| Formula | Case | Functional | Wiberg bond index of the Si–F bond to the leaving group | IAO-derived charge of the silicon center [e] | Intrinsic atomic orbital (IAO) charge of the departing fluorine [e] |
|---|---|---|---|---|---|
| second transition state in the aqueous cleavage of the Si-F bond of Si(OH)3-F by OH⁻ | 2 further explicit waters, etchant at 1 mol/L, associative path; at this point: Si-F breaks | ωB97M-V/SMD//B3LYP-D4 | 0.24 | 1.90 | -0.66 |